Calculated properties

## MgN2Ti (Pmmn)
DFT (PBEsol) results
heat of formation: -1.18 eV atom⁻¹

## AuNO3 (R-3c)
SevenNet-l3i5 (machine-learned potential) results
heat of formation: 0.07 eV atom⁻¹

## Sr4SeTe3 (Cmmm)
WC results
heat of formation: -1.93 eV atom⁻¹

## IrPt2 (P-3m1)
DFT-LDA results
heat of formation: 0.06 eV atom⁻¹

## Al6RhRu5 (P4/mmm)
HSE06 hybrid DFT results
remark: doubtful: it includes the strain energy of another functional's geometry
heat of formation: -0.93 eV atom⁻¹

## S5SeTi3 (Cm)
SCAN+rVV10 results
remark: doubtful: it includes the strain energy of another functional's geometry
heat of formation: -1.52 eV atom⁻¹

## CoNi4Pt3 (P4/mmm)
r2SCAN meta-GGA results
heat of formation: -0.08 eV atom⁻¹

## As5In6P (C222)
DFT-LDA results
remark: doubtful: it includes the strain energy of another functional's geometry
heat of formation: -0.21 eV atom⁻¹

## HfNi4Sb4TiZr (I-4)
DFT (PBEsol) results
heat of formation: -0.63 eV atom⁻¹

## BiInO8Ta2 (P-1)
rVV10 results
remark: doubtful: it includes the strain energy of another functional's geometry
heat of formation: -2.47 eV atom⁻¹

## AgBaCd2Ge (I4mm)
r2SCAN meta-GGA results
heat of formation: -0.38 eV atom⁻¹

## PdPt3Si4Zn2 (C2)
PET-OMat-S (machine-learned potential) results
heat of formation: -0.48 eV atom⁻¹